At the DFT (r2SCAN) level, CuIn2Ge2N5 (Pbcn) shows a volume of 13.5 Å³/atom.
According to DFT (r2SCAN), CoGe$_{2}$Mn (Cmcm) has a volume of 14.3 Å³/atom.